Computed values

formula	space group	system	theory	result
In7P3Sb4	Imm2	-	PET-OMat-S (machine-learned potential)	cell volume per atom 32.0 Å³ per atom
InMg<sub>5</sub>	P-62m	biaxially strained by +2.4% in the (0001) plane	DFT-PBE	mean in-plane stress σ<sub>∥</sub> (positive = tensile) 1.510 GPa